First-principles data

hydroxylated monoclinic HfO2(001) surface (7.6 bridging OH/nm²), surface Hf atom (bonded to 6 O, and to O of the adsorbate; 1.1 Å below the adsorbate-free surface's top heavy atom) beside reacted hexafluoroacetylacetone (enol) (split into C5HF6O2 (on Hf) and H (on O)), at a coverage of 0.95/nm² by HSE06 ΔSCF on r2SCAN+rVV10 geometries (remark: its lab check passed, but had no case like this; its calibration, in a metal, may not carry over; other products may be lower; less sure for a transition metal in a compound) → binding energy E_b of the hafnium 4f7/2 level with respect to the vacuum level of the surface without adsorbates (calibrated to one measured line) 21.89 eV